Relaxed structures from a DFT study of Ni on In's site at the P core of the 30° Shockley partial in InP (F-43m)

They can include metastable forms and reference structures, such as a clean host or a free molecule. Learned potentials proposed many of the starting structures, and made any amorphous part.

The defect in the dipole's cell (In287NiP288, charge -1, net moment 2 μB), relaxed in r2SCAN:
576
Lattice="22.3452 -20.4671 0.9988 21.172 20.4671 -0.9253 0 0 16.707" pbc="T T T"
P 13.008 9.787 -0.405
In 27.55 7.229 -0.253
P 27.52 9.784 -0.253
In 15.437 10.63 -0.274
In 29.913 10.668 -0.333
P 17.894 6.386 -0.227
P 25.144 6.377 -0.195
In 20.313 7.228 -0.191
P 20.291 9.784 -0.205
In 22.707 10.635 -0.199
P 15.472 13.192 -0.248
P 22.717 13.191 -0.158
In 17.899 14.043 -0.17
In 25.128 14.047 -0.187
In 25.215 3.821 -0.135
P 17.977 16.601 -0.076
P 25.197 16.6 -0.099
In 20.406 17.468 -0.054
In 15.834 0.43 0.039
In 22.932 0.413 0.023
P 13.505 -0.491 0.146
P 18.28 -3.832 0.21
In 27.993 -2.98 0.234
In 13.431 -3.054 0.326
P 30.53 -7.229 0.391
P 32.978 -3.74 0.368
In 11.157 -6.436 0.537
In 32.951 -6.321 0.483
P 8.745 -7.266 0.634
P 11.07 -3.926 0.722
In 6.449 -3.019 0.795
In 35.421 -2.926 0.849
P 6.412 -0.447 0.878
In 4.084 0.461 0.999
P 42.969 -0.439 1.101
In 40.575 0.424 1.169
P 4.414 3.001 1.247
P 35.621 -0.394 1.281
In 6.873 3.812 1.315
P 6.926 6.376 1.424
In 35.926 3.89 1.52
P 9.967 -0.882 1.629
P 35.966 6.441 1.56
In 9.361 7.201 1.616
P 11.865 2.876 1.716
P 33.521 3.128 1.69
In 31.145 7.293 1.705
P 31.129 9.835 1.734
In 11.797 10.672 1.664
In 14.274 3.794 1.842
P 14.236 6.361 1.762
P 28.762 6.387 1.828
P 16.654 9.779 1.824
In 26.335 10.662 1.841
In 28.824 3.828 1.888
P 21.53 6.382 1.903
In 16.659 7.217 1.85
In 23.942 7.237 1.893
P 23.923 9.795 1.884
In 19.076 10.63 1.881
P 19.1 13.189 1.921
P 26.357 13.221 1.878
In 21.518 14.045 1.937
P 31.263 -0.453 1.978
P 19.18 2.976 1.952
P 26.425 2.969 1.957
In 21.593 3.825 1.968
P 21.587 16.603 2.029
In 24.008 17.46 1.999
P 24.17 -0.442 2.108
In 12.157 0.338 2.138
In 19.334 0.424 2.134
In 26.571 0.415 2.07
P 16.936 -0.429 2.186
P 19.533 -17.482 2.3
In 21.941 -16.621 2.252
P 22.007 -14.061 2.337
In 24.424 -13.213 2.343
In 21.989 -6.393 2.34
P 21.919 -3.837 2.263
In 17.069 -2.984 2.299
In 24.334 -2.994 2.27
In 33.509 0.661 2.333
In 17.198 -13.19 2.4
P 24.445 -10.652 2.373
P 17.198 -10.636 2.43
In 19.605 -9.792 2.378
In 26.867 -9.81 2.418
P 19.578 -7.237 2.36
P 26.856 -7.249 2.385
P 14.68 -3.844 2.41
P 29.231 -3.839 2.356
In 31.653 -2.951 2.393
In 14.735 -6.395 2.455
In 29.278 -6.396 2.46
Ni 10.017 -2.99 2.535
P 31.729 -10.688 2.561
In 12.368 -9.798 2.57
P 12.345 -7.257 2.621
P 34.166 -7.219 2.6
In 7.586 -6.326 2.723
In 36.602 -6.398 2.828
P 7.852 -3.787 2.752
In 7.912 0.357 2.794
P 36.665 -3.839 2.92
In 39.115 -3.008 3.018
P 2.982 -0.443 3.1
P 39.373 -0.458 3.238
In 0.598 0.433 3.162
In 36.982 0.376 3.351
P 8.149 2.891 3.375
P 37.099 2.961 3.573
In 10.588 3.717 3.741
P 10.587 6.304 3.725
In 34.771 7.276 3.667
In 32.379 3.988 3.807
P 32.343 6.515 3.796
In 13.001 7.208 3.831
P 13.009 9.784 3.771
In 29.925 10.671 3.831
P 17.886 6.371 3.95
In 27.555 7.242 3.916
P 27.526 9.795 3.92
In 15.434 10.636 3.901
P 15.461 13.2 3.929
P 15.516 2.96 3.967
P 30.034 2.967 3.964
In 17.941 3.811 4.024
In 25.214 3.824 4.037
P 25.151 6.38 3.978
In 20.306 7.222 3.985
P 20.292 9.781 3.969
In 22.709 10.638 3.973
P 22.731 13.197 4.012
In 17.888 14.042 4.01
In 25.145 14.062 3.971
P 25.253 16.62 4.043
In 30.12 0.388 4.106
P 22.811 2.97 4.063
P 17.955 16.6 4.113
In 20.381 17.463 4.124
P 27.729 -0.452 4.197
P 20.575 -0.439 4.206
In 15.629 0.41 4.231
In 22.968 0.417 4.187
P 23.136 -17.474 4.338
In 25.56 -16.617 4.342
In 20.703 -2.991 4.345
In 18.319 -16.627 4.397
P 25.631 -14.057 4.436
In 20.796 -13.209 4.431
P 23.204 -7.243 4.436
P 18.302 -3.84 4.377
P 25.559 -3.847 4.378
In 13.361 -3.018 4.448
In 27.98 -2.995 4.419
P 13.199 -0.452 4.36
P 18.387 -14.064 4.476
In 28.059 -13.216 4.501
P 28.093 -10.651 4.518
P 20.81 -10.648 4.465
In 15.995 -9.794 4.53
In 23.225 -9.801 4.458
P 15.968 -7.245 4.523
In 18.367 -6.393 4.451
In 25.625 -6.404 4.462
P 10.917 -3.739 4.518
P 32.992 -3.729 4.543
P 13.596 -10.65 4.624
In 30.52 -9.798 4.629
P 30.534 -7.223 4.568
In 11.098 -6.303 4.669
In 32.955 -6.313 4.659
P 8.733 -7.253 4.796
In 6.535 -3.029 4.828
In 35.462 -2.969 5.02
P 6.755 -0.451 4.982
In 4.32 0.415 5.126
In 33.594 0.653 5.131
P 42.887 -0.443 5.29
In 40.498 0.429 5.372
P 4.455 2.975 5.41
P 35.842 -0.47 5.485
In 6.899 3.797 5.454
P 6.938 6.367 5.582
In 35.952 3.898 5.679
P 35.975 6.447 5.743
In 9.367 7.201 5.783
In 11.797 10.673 5.838
P 11.839 2.881 5.923
P 33.564 3.104 5.864
P 14.23 6.357 5.943
In 31.138 7.302 5.902
P 31.124 9.842 5.912
In 14.266 3.789 6.03
In 28.812 3.833 6.03
P 28.755 6.391 6
In 16.657 7.215 6.025
P 16.653 9.778 5.996
In 26.313 10.625 6.016
P 19.183 2.972 6.124
P 26.415 2.969 6.13
In 21.595 3.818 6.142
P 21.525 6.374 6.078
In 23.937 7.221 6.067
P 23.904 9.776 6.06
In 19.076 10.628 6.054
P 19.105 13.187 6.091
P 26.303 13.176 6.058
In 21.522 14.047 6.104
In 24.024 17.475 6.137
P 31.469 -0.382 6.181
P 21.602 16.606 6.186
P 16.954 -0.439 6.275
P 24.143 -0.447 6.301
In 19.348 0.419 6.265
In 26.534 0.415 6.271
In 21.926 -16.617 6.43
P 21.915 -3.839 6.448
In 17.059 -2.994 6.442
P 19.515 -17.479 6.477
P 22 -14.057 6.515
In 24.416 -13.201 6.52
P 24.445 -10.642 6.55
P 19.576 -7.235 6.545
In 21.987 -6.394 6.522
P 14.663 -3.856 6.507
P 29.257 -3.816 6.53
In 24.329 -2.997 6.451
In 17.204 -13.187 6.577
P 17.199 -10.633 6.615
In 19.606 -9.791 6.559
In 26.869 -9.8 6.597
P 26.865 -7.238 6.562
In 14.74 -6.407 6.607
In 29.29 -6.379 6.636
In 31.682 -2.907 6.569
In 12.09 0.386 6.553
P 31.731 -10.689 6.734
In 12.368 -9.811 6.702
P 12.344 -7.266 6.692
P 34.164 -7.219 6.776
In 9.956 -3.14 6.84
In 7.535 -6.445 6.902
In 36.6 -6.402 7.017
P 7.539 -3.903 6.985
P 36.653 -3.844 7.127
In 39.094 -2.993 7.207
P 3.017 -0.427 7.18
In 7.696 0.428 7.213
In 0.622 0.432 7.274
P 39.313 -0.44 7.462
In 36.921 0.457 7.607
P 8.097 2.954 7.579
P 9.936 -0.661 7.727
P 37.098 3.013 7.765
In 34.758 7.288 7.844
In 10.563 3.738 7.939
P 10.577 6.321 7.905
P 13.009 9.79 7.947
In 32.364 3.905 7.954
P 32.35 6.458 7.963
In 12.997 7.215 8.009
In 29.909 10.646 8.014
P 15.552 2.974 8.141
P 29.997 3 8.129
P 17.894 6.387 8.125
In 27.548 7.22 8.098
P 20.287 9.782 8.147
P 27.513 9.774 8.098
In 15.438 10.631 8.078
P 15.473 13.194 8.104
In 30.175 0.453 8.21
P 22.807 2.965 8.243
In 17.963 3.834 8.196
In 25.214 3.817 8.218
P 25.141 6.372 8.158
In 20.313 7.227 8.161
In 22.701 10.63 8.151
P 22.705 13.186 8.192
In 17.899 14.044 8.181
In 25.114 14.036 8.154
P 25.141 16.591 8.236
P 27.781 -0.436 8.343
P 17.979 16.602 8.274
In 20.408 17.469 8.291
P 20.525 -0.434 8.391
In 15.85 0.437 8.385
In 22.931 0.411 8.375
P 23.144 -17.476 8.501
In 25.57 -16.62 8.495
P 18.271 -3.831 8.55
In 20.681 -2.987 8.519
P 13.517 -0.485 8.488
In 18.33 -16.617 8.584
P 25.635 -14.06 8.599
In 20.798 -13.204 8.612
P 20.815 -10.645 8.644
In 23.229 -9.798 8.637
P 23.211 -7.24 8.614
In 18.352 -6.387 8.629
In 25.63 -6.396 8.638
P 25.57 -3.839 8.553
In 13.538 -3.043 8.642
In 27.992 -2.98 8.588
P 18.391 -14.056 8.657
In 28.065 -13.229 8.664
P 28.094 -10.66 8.69
In 15.978 -9.79 8.707
P 15.946 -7.234 8.701
P 30.531 -7.229 8.745
P 32.979 -3.74 8.722
P 13.568 -10.623 8.802
In 30.52 -9.803 8.803
In 11.179 -6.565 8.841
In 32.952 -6.321 8.837
P 11.217 -4.052 8.83
P 8.738 -7.283 8.976
In 6.362 -3.01 9.075
In 35.422 -2.926 9.204
P 6.402 -0.445 9.216
In 4.071 0.464 9.342
P 42.97 -0.439 9.452
In 40.575 0.424 9.521
P 35.621 -0.393 9.635
P 4.412 3.001 9.598
In 6.867 3.826 9.655
P 6.925 6.386 9.773
In 35.924 3.895 9.877
P 35.963 6.448 9.92
P 9.979 -0.649 9.972
P 33.52 3.129 10.045
In 9.363 7.204 9.969
In 11.798 10.673 10.017
P 11.891 2.918 10.071
P 14.244 6.382 10.116
In 31.144 7.289 10.058
P 31.128 9.833 10.087
In 14.299 3.822 10.196
In 28.824 3.826 10.242
P 28.76 6.385 10.182
In 16.668 7.227 10.204
In 23.936 7.223 10.247
P 16.656 9.786 10.178
P 23.905 9.779 10.238
In 19.077 10.633 10.235
In 26.315 10.628 10.194
P 26.309 13.183 10.23
P 31.263 -0.452 10.332
P 19.18 2.975 10.306
P 26.424 2.968 10.311
In 21.592 3.82 10.322
P 21.524 6.376 10.257
P 19.098 13.192 10.274
In 21.515 14.045 10.291
In 26.57 0.413 10.424
P 21.576 16.603 10.382
In 23.989 17.468 10.352
P 16.939 -0.428 10.538
P 24.168 -0.443 10.462
In 12.242 0.402 10.492
In 19.337 0.424 10.487
In 21.941 -16.62 10.603
P 21.911 -3.836 10.616
In 24.328 -2.995 10.623
P 19.533 -17.482 10.653
P 22.007 -14.061 10.69
In 24.424 -13.212 10.694
P 24.445 -10.652 10.726
In 19.603 -9.79 10.733
P 19.574 -7.234 10.715
P 26.856 -7.249 10.738
In 21.986 -6.391 10.694
P 29.231 -3.838 10.709
In 17.089 -2.983 10.653
In 31.653 -2.95 10.747
In 33.509 0.662 10.687
In 17.196 -13.187 10.755
P 17.194 -10.633 10.786
In 26.867 -9.809 10.769
In 14.745 -6.402 10.806
In 29.278 -6.396 10.813
P 14.697 -3.846 10.764
In 9.967 -3.112 10.828
P 31.73 -10.685 10.914
In 12.372 -9.814 10.927
P 12.351 -7.267 10.972
P 34.168 -7.217 10.953
In 7.539 -6.435 11.073
P 7.561 -3.885 11.123
In 7.833 0.421 11.149
In 36.605 -6.398 11.181
P 36.669 -3.838 11.273
In 39.12 -3.008 11.372
P 2.982 -0.439 11.452
In 0.595 0.433 11.514
P 39.375 -0.457 11.592
In 36.983 0.376 11.704
P 8.139 2.925 11.729
P 37.099 2.962 11.926
In 34.768 7.288 12.029
In 10.596 3.72 12.101
P 10.586 6.308 12.08
P 13.009 9.788 12.126
In 32.379 3.99 12.161
P 32.342 6.519 12.153
In 13.002 7.212 12.187
In 29.926 10.664 12.188
P 15.522 2.968 12.323
P 30.034 2.969 12.318
P 17.887 6.374 12.305
P 25.15 6.379 12.333
In 20.307 7.222 12.341
In 27.556 7.239 12.272
P 20.289 9.781 12.324
P 27.525 9.793 12.274
In 15.435 10.638 12.257
In 22.705 10.635 12.33
P 15.462 13.202 12.284
In 25.135 14.053 12.336
P 22.811 2.969 12.418
In 17.948 3.815 12.38
In 25.214 3.822 12.391
P 22.722 13.194 12.368
In 17.89 14.043 12.366
P 25.201 16.615 12.412
In 22.967 0.417 12.542
In 30.12 0.389 12.46
P 17.96 16.601 12.47
In 20.386 17.463 12.487
P 27.729 -0.451 12.55
P 20.573 -0.438 12.562
In 15.648 0.42 12.589
P 23.134 -17.474 12.69
In 25.556 -16.615 12.693
P 18.295 -3.836 12.746
P 25.557 -3.847 12.73
In 20.7 -2.991 12.704
P 13.214 -0.438 12.721
In 18.32 -16.627 12.751
P 18.388 -14.063 12.829
P 25.631 -14.056 12.787
In 20.796 -13.208 12.784
P 20.81 -10.648 12.818
In 23.225 -9.801 12.811
P 23.204 -7.242 12.79
In 18.366 -6.39 12.808
In 25.624 -6.404 12.816
In 13.461 -2.994 12.836
In 27.978 -2.994 12.771
In 28.057 -13.212 12.853
P 28.093 -10.648 12.87
In 15.992 -9.791 12.888
P 15.964 -7.24 12.883
P 30.535 -7.222 12.921
P 32.994 -3.728 12.896
P 13.588 -10.634 12.998
In 30.521 -9.797 12.983
In 11.114 -6.351 13.037
In 32.956 -6.312 13.012
P 11.047 -3.767 13.056
P 8.732 -7.254 13.154
In 6.448 -3 13.261
P 6.745 -0.438 13.346
In 35.464 -2.969 13.373
In 4.305 0.423 13.489
In 33.595 0.654 13.485
P 42.891 -0.443 13.646
In 40.501 0.427 13.726
P 35.843 -0.47 13.838
P 4.448 2.981 13.764
In 6.888 3.812 13.814
P 6.935 6.377 13.936
In 35.952 3.899 14.032
P 35.975 6.448 14.098
In 9.367 7.202 14.139
P 33.565 3.105 14.217
In 11.797 10.673 14.193
P 11.839 2.88 14.278
P 14.23 6.358 14.298
In 31.139 7.309 14.259
P 31.125 9.851 14.273
In 14.266 3.79 14.386
In 28.813 3.836 14.385
P 21.526 6.375 14.433
P 28.757 6.395 14.356
In 16.657 7.216 14.38
In 23.938 7.222 14.421
P 16.654 9.778 14.351
P 23.906 9.777 14.414
In 19.077 10.628 14.411
In 26.315 10.627 14.373
P 19.106 13.188 14.447
P 26.306 13.178 14.416
P 31.469 -0.381 14.534
P 19.184 2.973 14.481
P 26.416 2.971 14.485
In 21.596 3.819 14.498
In 21.524 14.048 14.465
In 24.028 17.475 14.53
P 16.955 -0.437 14.638
In 19.349 0.421 14.623
In 26.534 0.417 14.625
P 21.605 16.606 14.554
P 24.144 -0.446 14.655
P 19.516 -17.48 14.83
In 21.927 -16.617 14.785
P 21.916 -3.839 14.804
In 17.061 -2.99 14.824
In 24.33 -2.996 14.805
P 22.001 -14.058 14.868
In 17.205 -13.185 14.931
In 24.417 -13.201 14.874
P 24.446 -10.642 14.902
In 19.607 -9.79 14.913
P 19.575 -7.235 14.9
P 26.866 -7.238 14.915
In 21.987 -6.394 14.876
P 14.663 -3.846 14.922
P 29.258 -3.815 14.882
In 31.682 -2.906 14.922
In 12.088 0.387 14.923
P 17.199 -10.632 14.969
In 26.87 -9.8 14.951
In 14.74 -6.397 14.969
In 29.29 -6.379 14.989
P 31.731 -10.687 15.089
In 12.361 -9.778 15.081
P 12.333 -7.225 15.1
P 34.164 -7.218 15.13
In 7.538 -6.442 15.271
P 7.534 -3.901 15.347
In 9.943 -3.117 15.324
In 36.6 -6.402 15.372
P 36.653 -3.844 15.481
P 3.019 -0.426 15.546
In 39.095 -2.993 15.562
In 0.623 0.432 15.634
In 7.692 0.435 15.588
P 39.315 -0.441 15.816
P 8.089 2.962 15.929
In 36.923 0.455 15.959
P 9.934 -0.636 16.09
P 37.1 3.011 16.116
In 34.758 7.292 16.197
In 10.556 3.732 16.297
In 32.364 3.907 16.308
P 10.575 6.317 16.259
P 32.351 6.46 16.317
In 12.995 7.211 16.365
P 15.546 2.969 16.495
P 29.998 3.002 16.483
In 30.176 0.454 16.564
P 22.809 2.968 16.598
In 17.957 3.832 16.552
P 20.527 -0.433 16.747
P 27.782 -0.435 16.696
P 23.144 -17.476 16.856
In 18.332 -16.618 16.937
In 25.568 -16.619 16.855
P 25.573 -3.839 16.906
In 20.686 -2.986 16.878
P 18.393 -14.057 17.009
P 25.634 -14.059 16.954
In 20.8 -13.205 16.965
In 28.066 -13.23 17.025
P 28.094 -10.661 17.046
P 20.817 -10.646 16.996
In 23.23 -9.798 16.991
P 23.213 -7.24 16.967
In 18.351 -6.388 16.985
In 25.631 -6.396 16.991
In 15.979 -9.786 17.062
P 15.945 -7.233 17.06
P 13.569 -10.62 17.16
In 30.519 -9.804 17.158
